Computed values

At the DFT (PBEsol) level, PdCuGa2 [P4/mmm, tetragonal] (remark: without LO-TO splitting) shows a highest zone-center phonon of 204 cm⁻¹.